* delafossite CuGaO2 in R-3m, +1.5% uniaxial strain along [11-20], other dimensions held: AM05 (remark: doubtful) hole eff. mass (directional harmonic avg.) 1.114 m_e
* Li1 Na1 S2 Zn1 in P3m1, +1.5% biaxial strain parallel to (0001), zero out-of-plane strain: PBEsol hole eff. mass (directional harmonic avg.) 0.683 m_e, E_strained − E_unstrained 3.076 meV/atom, mean in-plane stress σ∥ (positive = tensile) 1.771 GPa
* Ag1 Au1 Br6 K8 in Immm: r2SCAN (remark: doubtful) hole eff. mass (directional harmonic avg.) 1.801 m_e
* ordered CdHf0.5Ti0.5O3 in R3, uniaxially strained by +3% along [0001]: mBJ (remark: doubtful) hole eff. mass (directional harmonic avg.) 2.128 m_e
* K1 La1 Se1 Te1 in R3m: PBEsol hole eff. mass (directional harmonic avg.) 0.554 m_e
* C3H5N3O8 in Cmc2_1, at 8 GPa: LDA hole eff. mass (directional harmonic avg.) 3.774 m_e
* Cu2 S4 Ti1 Zn1 in I-4: r2SCAN+D3(BJ) (remark: doubtful) hole eff. mass (directional harmonic avg.) 1.201 m_e
* In2 N4 Sc1 Y1 in I-4m2, using the YScGa2N4 cell parameters: LMBJ hole eff. mass (directional harmonic avg.) 0.786 m_e